Calculated properties

Crystal & Symmetry & Functional & Electron effective mass m* [m₀] \\
\hline
YAuSnTe3 & Pnma & r2SCAN+rVV10 & 0.69 \\